crystal; symmetry; functional; optical absorption threshold at 10 per micron [eV]; reflectance (589 nm) [%]; real refractive index (589 nm); absorption index k at 589 nm; real refractive index (193 nm); absorption index k at 193 nm
CdAlF5; Immm; HSE06; 8.303; 2.483; 1.374; 0.000; 1.454; 0.000